Computed values

LDA on r²SCAN+rVV10 geometries run on short-circuited Ru(0001)/Hf₀.₅Zr₀.₅O₂(111)/Ru(0001) capacitor with a polar Pca2_1 film, abrupt monodomain MFM stack, ordered alloy of 6 cation layers, hcp Ru strained to the ferroelectric, 1/2 additional N per terminal cation at the top electrode, P taken relative to cubic fluorite and pointing away from that electrode (remark: not checked against measurements) finished: top-interface CBO shift from the stoichiometric-interface value = 0.27 eV
TASK on r²SCAN+rVV10 geometries run on a shorted capacitor of polar (Pca21) Hf0.5Zr0.5O2 (001) between W(110) electrodes, 8 cation planes thick, ordered alloy, bcc W strained to fit the film, abrupt single-domain model, polarization counted from cubic fluorite, with 1/2 O removed and 1/2 N added for each outermost cation at its top interface, polarized away from the top interface (remark: not checked against measurements) finished: top-interface CBO shift from the stoichiometric-interface value = 0.04 eV